Calculated properties

TPSS run on low cristobalite (silicon dioxide) finished: conduction-band effective mass = 0.57 m0 [experiment: SiO2 (amorphous): electron mass = 0.5 m_e (film, tunnelling effective mass, thermally grown thin oxide, Fowler-Nordheim tunnelling)]
PET-OMat-S (machine-learned potential) run on ordered Ta0.625Nb0.375 in Im-3m finished: Hill-averaged shear modulus GH = 23.73 GPa, Hill-averaged Young's modulus = 68.17 GPa, stiffness matrix element C11 = 225.1 GPa, stiffness matrix element C12 = 155.6 GPa, stiffness matrix element C44 = 18.30 GPa, polycrystalline Poisson's ratio ν (Hill average) = 0.436